Formula	Case	Theory	Remark	Result
amorphous SiO2 surface with a coverage of 4.1 OH/nm²	etch step (*O)3SiF + CF2(g) → (*O)2SiF-CF2-*O (CF2 inserting into the Si-O back bond), at a site with one Si that starts bonded to F at 1.56, O at 1.61, O at 1.62 and O at 1.63 Å, whose 1.61 Å bond breaks, 1.45 nm² cell	r2SCAN+rVV10	not checked against measurements; one patch of a glass that a learned potential made; one site of one small amorphous model; the surface is metastable, as it has a lower form	energy of adsorption before reaction (negative = favourable) -0.48 eV; reaction energy ΔEr (product relative to isolated reactants) -0.71 eV; reaction energy ΔE at the best site identified (product minus isolated reactants) -1.88 eV
Si(100)-(2×1), with one H on each dimer atom	etch step (*Si)2(*SiH)SiH + HCl(g) → (*Si)2SiHCl + *SiH2 (HCl breaking the Si-Si dimer bond; biaxially strained by -2%), 1.14 nm² cell	HSE06-D3(BJ)//r2SCAN+rVV10	not checked against measurements	energy of adsorption before reaction (negative = favourable) -0.18 eV; reaction energy ΔEr (product relative to isolated reactants) -0.88 eV
Cl-terminated Si(001)-(2×1)	reaction SiH4(g) + Cl* → SiH3* + HCl(g) (exchange with a surface group; the two bonds swap partners) at a surface Ge atom next to Ge, 2.36 nm² slab cell	r2SCAN+rVV10	not checked against measurements	ΔE_ads before reaction (negative if bound) -0.13 eV
amorphous Si3N4 with NH2 and NH surface densities of 4.3 and 4.3 nm⁻²	etch step (*N)3Si(NH2) + H2O(g) → (*N)2Si(NH2)(OH) + *NH (H2O breaking the Si-N back bond), Si site with initial Si-N bond lengths of 1.73, 1.73, 1.79 and 1.79 Å, cleavage of the 1.79 Å bond, 1.16 nm² surface cell	RPBE//r2SCAN+rVV10	not checked against measurements; one patch of a glass that a learned potential made; one site of one small amorphous model; the surface is metastable, as it has a lower form	energy of adsorption before reaction (negative = favourable) -0.23 eV; reaction energy ΔE at the best site identified (product minus isolated reactants) -1.09 eV
α-Al2O3(0001), hydroxylated, 15.3 bridging OH groups/nm²	reaction O-H* + Ru(EtCp)2 → O-Ru(EtCp)* + EtCpH (first ligand exchange), 1.37 nm² slab cell	rev-vdW-DF2//r2SCAN+rVV10	not checked against measurements	ΔE_ads before reaction (negative if bound) -0.89 eV; reaction energy with both reactants and products at infinite separation 1.39 eV; E(separated products, best site found) − E(separated reactants) 1.36 eV; energy of the adsorbed products relative to the separated reactants, before desorption 2.10 eV